Simulation summary

| Crystal | Space group | Method | Remark | Result |
|---|---|---|---|---|
| Rh₂MoO₆ | No. 136 | r²SCAN | - | net spin moment 0.00 μB/atom |
| Ta (110) bonded to LiTaO₃ (101̄0) | - | r2SCAN+rVV10 with HSE06 band edges | - | Φ_Bn 0.753 eV |
| Na (110) deposited on Zn₂PN₃ (100) | - | r2SCAN+rVV10 | - | smallest cross-interface atomic separation 2.31 Å; interface dipole barrier -0.671 eV |
| V₃Sn (100) deposited on tetragonal YSi₂ (001) | - | r2SCAN+rVV10 | - | work of interfacial separation 3.09 J/m2; smallest cross-interface atomic separation 2.37 Å; CPD -0.778 eV |
| hexagonal NbN (101̄1) deposited on CaMg₂As₂ (0001) | - | r2SCAN+rVV10 | this method failed a lab check: work of separation | work of interfacial separation 2.10 J/m2 |
| monolayer α-In2Se3 (octahedral In down) on Ti3C2Cl2 | - | r2SCAN+rVV10 with HSE06 band edges | this method failed a lab check: a barrier's change between two contacts, against spectra | Φ_Bn -0.189 eV; Φ_Bp 1.73 eV |
| CuSe₂ (101) deposited on LaCuO₃ (011̄2), lattice match 2 | - | r2SCAN+rVV10 | - | work of interfacial separation 1.11 J/m2; smallest cross-interface atomic separation 1.76 Å; CPD -1.25 eV |
| 2D heterostructure WTeS/HfS₂ | - | r2SCAN+rVV10 with HSE06 band edges | - | conduction-band edge of the top layer above that of the bottom layer 0.471 eV |
| TaMoN (001) deposited on B₄C (010) | - | r2SCAN+rVV10 | - | smallest cross-interface atomic separation 1.53 Å; interface dipole barrier -2.13 eV |
| Fd-3m LaNi2(100) on P213 RhSi(100) | - | r2SCAN+rVV10 | - | work of interfacial separation 2.89 J/m2; smallest cross-interface atomic separation 2.25 Å; CPD -1.94 eV |
| BiCuOTe (bismuth copper oxytelluride) | No. 129 | r²SCAN | - | ΔH_f -0.60 eV atom⁻¹ |
| Bi₂Ti₄O₁₁ (201) with a HfSe₂ (0001) overlayer, lattice match 2 | - | r2SCAN+rVV10 with HSE06 band edges | - | valence-band edge of the film above that of the substrate 2.79 eV; conduction-band edge of the film above that of the substrate 0.237 eV |